Simulation summary

compound, symmetry, system, method, remark, conduction-band effective mass [m0], experiment
GaSc3O6, R3, -, DFT (PBE), -, 1.71, -
TlNaF4, R-3m, -, DFT (LDA), -, 0.55, -
B1 silver(I) chloride, -, +1.5% uniaxial strain along [110], PBEsol+D3, -, 0.25, "unstrained AgCl (Fm-3m): electron mass 0.431 m_e (polaron mass, cyclotron resonance)"
GeSiO4, Cc, -0.8% biaxial strain in the (001) plane, DFT (PBE), -, 0.56, -
Al4SbAs3, P-43m, -, PBE+D3, -, 0.15, -
Al2BN3, P63mc, at 8 GPa, GLLB-SC, doubtful, 0.39, -
Al6PAs3Sb2, P3m1, -0.8% biaxial strain in the (10-10) plane, DFT (PBE), -, 0.15, -
Ta2HfCaO8, P2, -2.4% uniaxial strain along [001], DFT (PBEsol), doubtful, 1.57, -
HfSiC2, P63mc, -, DFT (PBEsol), -, 0.49, -
H4NF, P63mc, -1% biaxial strain in the (0001) plane, DFT (LDA), -, 0.62, -
HfSnO4, P-421m, +3% uniaxial strain along [110], DFT (r2SCAN), -, 0.41, -
Al5InAs6, P3m1, +2.4% shear strain between [1-100] and [11-20], AM05, -, 0.33, -
Cd2SSe, P3m1, -, DFT (r2SCAN), -, 0.12, -
GeO2 (germania), Cc, -0.75% biaxial strain in the (001) plane, DFT (LDA), -, 0.51, -
InB2N3, Fmm2, -, rVV10, -, 0.76, -
InKBr2, P-3m1, -, LAK, -, 0.42, -
Zr2TiO6, Immm, at 4 GPa, DFT (PBEsol), doubtful, 2.24, -
HfZrTiO6, P3m1, -, vdW-DF-cx, -, 1.84, -
GaSc5N6, P2/m, on the lattice of Sc5InN6, DFT (PBEsol), doubtful: the gap is so narrow that the bands may be inverted, 0.23, -
GaAlIn2Se6, P1, on the lattice of In2AlGaS6, DFT (PBEsol), -, 0.12, -
ZrGeTiSiO8, I-4m2, at 10 GPa, DFT (PBEsol), -, 0.40, -
Al3Ga3As5Sb, Cm, -, mBJ, -, 0.16, -
InSc2N3, P-3m1, -, TPSS, -, 0.51, -
WS2 (tungsten disulphide), P63/mmc, +1.2% uniaxial strain along [11-20], GFN1-xTB (tight binding), -, 0.58, -
SnGeSi10, Cm, -2% biaxial strain in the (100) plane, DFT (r2SCAN), doubtful, 0.31, -
Zr2N2O, I4/mmm, -, DFT (PBEsol), doubtful, 0.32, -
TiO2 (titania), P3221, "+2.4% biaxial strain in the (0001) plane, other dimensions held", GFN1-xTB (tight binding), doubtful, 2.05, "unstrained TiO2 (anatase, I41/amd): electron mass 1 m_e (smallest effective mass, slightly oxygen-deficient)"
Ga4TeSe2S, R3m, -, PBE+D3(BJ), -, 0.12, -
GaIn3Te2S2, P3m1, +1.5% biaxial strain in the (0001) plane, PBE+D3(BJ), doubtful: the gap is so narrow that the bands may be inverted, 0.10, -
Zn4MgO5, R3m, -, BLYP, -, 0.20, -
MoSSe, P-6m2, -1.5% biaxial strain in the (0001) plane, DFT (LDA), -, 0.47, -
Cd3ZnS2Se2, R3m, +1.5% biaxial strain in the (11-20) plane, DFT (PBEsol), -, 0.07, -